Computed values

Within DD-PBE0 on HSE06 geometries, a vanadium-on-boron substitution in c-BN (charge +1, spin 1/2, about D2d symmetry, nucleus: B with 4 N at 1.55 to 1.56 Å, 5.13 Å from the atom with the most spin, mean of 8 alike) is found to have a ¹¹B isotropic HFCC of 0.34 MHz, an A_dip(¹¹B) (A∥ = A_iso + 2A_dip) of 0.17 MHz, a ¹¹B nuclear quadrupole coupling eQV_zz/h of -0.08 MHz and a N↑ − N↓ in the atom's Voronoi cell of 0.000 electrons.